| crystal | case | functional | largest atomic displacement in the host lattice caused by all the cell's hydrogen atoms together [Å] | host-lattice strain energy per cell due to all H atoms [eV] |
|---|---|---|---|---|
| subsurface H interstitial at the Al-terminated Al₃Ti(110) surface | 7 H adatoms per cell (10.0 nm⁻²), the most weakly bound one moved to its preferred subsurface site no deeper than 2.15 Å while the rest remain adsorbed | rev-vdW-DF2 | 0.30 | 0.61 |